Within DFT-r2SCAN, Au2ScSr (P4/mmm) is found to have an interband ε2 (3 eV) of 10 and an interband ε2 (5 eV) of 4.7.

NbVMn2 (Fm-3m) was studied in DFT-r2SCAN, where its volume equals 14.3 Å³ per atom.

ClCuLaP (R-3m) was studied in r2SCAN+rVV10, where its field gradient Vzz (La) equals 2.52 ×10²¹ V/m², its field gradient's asymmetry (La) equals 0.00, its quadrupole coupling size (La) equals 12.5 MHz, its highest NQR line (La) equals 2.69 MHz, its field gradient Vzz (Cu) equals 1.21 ×10²¹ V/m² and its field gradient's asymmetry (Cu) equals 0.00.

InLaPdPt (P-3m1) was studied in DFT-r2SCAN, where its interband ε2 (3 eV) equals 10 and its interband ε2 (5 eV) equals 8.0.

Within DFT-r2SCAN, Cu2Si (I41/amd) is found to have a mean Bader basin volume (Cu) of 11.1 Å³ and a mean Bader basin volume (Si) of 13.5 Å³.

Within DFT-r2SCAN, CuZnAs2O7 (P21/c) is found to have an energy above hull of 14 meV/atom, a cohesive energy of 4.11 eV/atom and a density of 4.89 g/cm³.

Al3Ca4Sn (Pmm2) was studied in DFT-r2SCAN, where its absorption of a small sphere in water (400 to 700 nm) equals 22 μm²/μm³ and its absorption of a small sphere in water (700 to 1350 nm) equals 7.0 μm²/μm³.

Ba2Ga7Zn (P-4m2) was studied in DFT-r2SCAN, where its mean interband ε2 from 800 to 2500 nm equals 30.

Cs2GaLi3O4 (Ibam) was studied in DFT-r2SCAN, where its hole mass (along b) equals 5.7 m_e, its hole mass (along c) equals 6.3 m_e and its hole mass (along a) equals 6.5 m_e.

I3Pt (C2/c) was studied in r2SCAN+rVV10, where its elastic constant (C46) equals -2.6 GPa.

F3NZn3 (Pm-3m) was studied in DFT-r2SCAN, where its distance to the next valence band equals 0.00 eV.

C16H26N2S2 (P-1) was studied in r2SCAN+rVV10, where its electrons per atom (filled shells, S 3p) equals 3.8 and its band centre from the valence band top (filled shells, S 3p) equals -3.86 eV.

Within DFT-r2SCAN, La2MgNbO6 (P21/c) is found to have a site moments (La) of 0.03 μB and a site moments (Nb) of 0.39 μB.

Ni7Sr2 (R-3m) was studied in DFT-r2SCAN, where its formation energy equals 0.04 eV per atom.

Within DFT-r2SCAN, Ca2GePd6 (P-3m1) is found to have a mean Bader basin volume (Ca) of 12.8 Å³, a mean Bader basin volume (Pd) of 20.2 Å³ and a mean Bader basin volume (Ge) of 14.3 Å³.

Within r2SCAN+rVV10, C15H12N4OS (P-1) is found to have an elastic constant (C24) of -1.1 GPa, an elastic constant (C25) of -0.3 GPa, an elastic constant (C26) of 2.8 GPa, an elastic constant (C34) of -2.4 GPa, an elastic constant (C35) of 3.1 GPa and an elastic constant (C36) of 2.0 GPa.

Within r2SCAN+rVV10, Ag3Se2Te (P21/m) is found to have an interband ε2 (3 eV) of 4.8 and an interband ε2 (5 eV) of 8.0.

Within DFT-r2SCAN, LaNPRu2 (Cmcm) is found to have a quadrupole coupling size (Ru) of 60.6 MHz, a highest NQR line (Ru) of 16.8 MHz, a field gradient Vzz (P) of -0.51 ×10²¹ V/m², a field gradient's asymmetry (P) of 0.58, a field gradient Vzz (N) of 0.46 ×10²¹ V/m² and a field gradient's asymmetry (N) of 0.67.

Within DFT-r2SCAN, FeRuSi2 (P4/mmm) is found to have a states at the Fermi level per eV per atom of its element (Fe 3d) of 0.32, a states at the Fermi level per eV per atom of its element (Ru 4d) of 0.12 and a states at the Fermi level per eV per atom of its element (Si 3p) of 0.054.

Within r2SCAN+rVV10, Li3Sb11S18 (P1) is found to have a calculated least direct gap with spin-orbit coupling of 1.34 eV.

ordered La4Sb1.5P1.5 (C2) was studied in r2SCAN+rVV10, where its mean Bader charge (La) equals 1.32 e, its mean Bader charge (Sb) equals -1.68 e and its mean Bader charge (P) equals -1.84 e.

Within r2SCAN+U, O12SbTl2U3 (C2/m) is found to have an electron effective mass of 31.00 electron masses.

Within r2SCAN with spin–orbit coupling, C12H16N4O6S (P21) is found to have a valence spin splitting of 0.00 meV and a conduction spin splitting of 0.00 meV.

Within r2SCAN+rVV10, C5H9Br4FeN2 (P21) is found to have a distance to the next valence band of its spin of 0.02 eV.

RbCu3F6 (C2) was studied in DFT-r2SCAN, where its magnetisation equals 0.16 T and its spin polarisation at Fermi level equals -100 %.

Within DFT-r2SCAN, HfNiRhSn (F-43m) is found to have a mean Bader basin volume (Hf) of 13.1 Å³, a mean Bader basin volume (Ni) of 14.1 Å³, a mean Bader basin volume (Rh) of 19.2 Å³ and a mean Bader basin volume (Sn) of 17.9 Å³.

Within DFT-r2SCAN, Rh2PdSi2 (P4/mbm) is found to have a formation energy of -0.74 eV per atom.

Within DFT-r2SCAN, LaNi2 (C2/m) is found to have a unscreened plasma energy of free electrons of 2.83 eV, a least unscreened plasma energy over polarisations of 2.26 eV, a lowest plasmon of 9.62 eV, a sunlight absorbed by an opaque piece of 42 %, a daylight through a 10 nm film of 20 % and a width of hyperbolic range of 0.00 eV.

CaGa9Mn2 (P6/mmm) was studied in DFT-r2SCAN, where its mean Bader charge (Ca) equals 1.42 e, its mean Bader charge (Mn) equals -0.01 e and its mean Bader charge (Ga) equals -0.16 e.

Within DFT-r2SCAN, Au4BiSn3Sr2 (P-4m2) is found to have a mean Bader charge (Sr) of 1.47 e, a mean Bader charge (Au) of -0.98 e, a mean Bader charge (Sn) of 0.29 e and a mean Bader charge (Bi) of 0.12 e.

C22H30NiS4 (P-1) was studied in r2SCAN+rVV10 shifted to the HSE06 gap, where its refractive index at long wavelengths equals 1.79, its electronic permittivity equals 3.20, its refractive index at 589 nm equals 1.83, its birefringence at long wavelengths equals 0.148, its birefringence at 589 nm equals 0.162 and its Abbe number equals 26.

Within DFT-r2SCAN, TiPt12Ga3 (P4/mmm) is found to have a states at the Fermi level of 0.60 per eV per atom.